r2SCAN+rVV10 predicts that the (010) surface of NbS4 in C2/c (ending in S over 2 S) has a perpendicular relaxation of the outermost sulfur atoms away from the slab's central plane of 0.02 angstrom. r2SCAN with HSE06 band edges gives Sn_i in α-PbO2-type SnO2 (defect formation energy minimized over growth conditions) (remark: further charges may be stable) a defect formation energy of the +4 charge state for EF at the valence band edge of -6.72 eV. r2SCAN with HSE06 band edges predicts that O on P's site in RuP3 in P-1 (site 2i at 0.18 0.05 0.94) (remark: further charges may be stable) has a ZPL energy for hole capture by the 0 charge state of 1.28 eV, a relaxation energy E_rel (hole capture, initial charge 0) of 0.19 eV, an average phonon energy ⟨ħω⟩ for hole trapping at a defect of charge 0 of 37 meV, a lower limit on the Huang–Rhys factor for hole capture by a center of charge 0 of 5.0, a classical nonradiative hole-trapping barrier (defect charge 0 before capture) of 1.62 eV and a vertical emission energy for radiative hole capture by the 0 state of 1.10 eV. r2SCAN+rVV10 with HSE06 band edges gives v_S in high-temperature GeS2 (Wyckoff position 4e (0.33, 0.03, 0.8), at the chemical potential limit most favorable to the defect) a defect formation enthalpy with the Fermi energy at midgap of 0.91 eV. DFT-r2SCAN gives Ga2Al4O9 (0001) in P-3c1 (top layer Ga, then 3 O and, on the other side, top layer Al, then 3 O and Al) a γ_avg of 1.52 J/m2, a surface LUMO depth below the bulk conduction band minimum of 0.93 eV and a mean direction-averaged surface stress (tensile positive) of -3.4 N/m. DFT-r2SCAN gives a chemically disordered alloy of Ag1−xRhx (x = 0.746) in Fm-3m an E_form of 0.2 eV per atom. DFT-HSE06 gives O_P in MgSnAsP in I212121 a (0/+1) defect level above the top of the valence band of 0.63 eV, a (0/+1) defect level below the bottom of the conduction band of 1.08 eV, a (−1/0) defect level above the top of the valence band of 0.96 eV and a (−1/0) defect level below the bottom of the conduction band of 0.75 eV. DFT-HSE06 gives the (110) facet of chalcocyanite (CuSO4) (top layer O, then 2 O, from the bulk band edges) an E_vac − E_CBM of 5.5 eV. DFT-r2SCAN predicts that MgGa5O8 (310) in F-43m (top layer 2 O, then MgGa3 and, on the other side, top layer Ga2O4, then 2 O) has a γ_avg of 0.77 J/m2 and a mean direction-averaged surface stress (tensile positive) of 2.1 N/m. DFT-r2SCAN gives N on O's site next to Ta on Zr's site in monoclinic ZrO2 in P21/c (remark: N_O–Ta_Zr(+6) may not be converged) a metastable (+6/+7) defect level above the top of the valence band of -0.87 eV. DFT-r2SCAN gives the (001) surface of Na2CuV2O4F6·2H2O in P21/c (ending in H over H and O) a site-projected magnetic moment of the outermost Cu atoms of 0.70 μB. DFT-HSE06 gives a chemically disordered alloy of (CuxAg1−x)2O (x = 0.75) in Pn-3m a calculated band gap of 1.6 eV. DFT-HSE06 gives migration of the Si interstitial in zinc-blende AlAs (net charge 0) (remark: At the highest saddle the closed shell isn't the lowest electronic state; If the spin changes on the way, to 2 unpaired electrons, the barrier in r2SCAN could be as low as 0.52 eV) a three-dimensional diffusion barrier of 0.68 eV. DFT-r2SCAN predicts that v_Si^{×} in thortveitite-type In2Si2O7 (in the silicon-rich limit) has a formation energy E_f of 14.1 eV. DFT-r2SCAN gives L10 FePd (100) in P4/mmm (top layer half a plane of Fe, then Pd) a specific surface energy of 2.1 J/m2. r2SCAN+U gives the (100) surface of spinel MnFe2O4 in Fd-3m (ending in half a plane of Mn over 2 O, from the bulk band edges) an ionisation energy of 5.0 eV. DFT-r2SCAN predicts that CdSO4 (110) in Cmcm (top layer O, then S and 2 O) has an energy of occupied surface states above the valence band maximum of 1.09 eV and a half the trace of the surface stress tensor (tensile positive) of 0.0 N/m. DFT-r2SCAN gives K4ThMo4O16 in I41/a an E_form of -2.5 eV per atom. DFT-r2SCAN predicts that the (001) surface of CaGa2O4 in P21/c (ending in 2 O over O, O, CaGa, CaGa, Ga, Ga, O, O, 2 O, 2 O, O, O, Ga, Ga, CaGa and Ga, from the bulk band edges) has an ionisation energy of 7.2 eV. r2SCAN with HSE06 band edges gives Cl_O in SrAs2O6 in P-31m (defect formation energy minimized over growth conditions) (remark: further charges may be stable) a defect formation energy of the +1 charge state for EF at the valence band edge of -0.90 eV, a defect formation energy of the 0 charge state for EF at the valence band edge of 3.47 eV and a defect formation energy of the -1 charge state for EF at the valence band edge of 7.86 eV. DFT-r2SCAN gives v_Si^{×} in Hf5Si3 in P63/mcm (in the silicon-rich limit) a formation energy before relaxation of 4.27 eV. DFT-HSE06 gives C4H8CuN4O8 (110) in C2/c (top layer 2 H, then O, from the bulk band edges) an ionisation energy of 7.3 eV. DFT-r2SCAN gives ordered BeTe0.75Se0.25 (114) in P-4m2 (top layer Be4Te3Se, then Be4Te3Se) a perpendicular relaxation of the outermost tellurium atoms away from the slab's central plane of 0.21 angstrom and a perpendicular relaxation of the outermost selenium atoms away from the slab's central plane of -0.07 angstrom. r2SCAN+U predicts that kagome-staircase Ni3V2O8 (010) (top layer half a plane of NiO2, then NiVO2, from the bulk band edges) has an ionisation energy of 6.7 eV.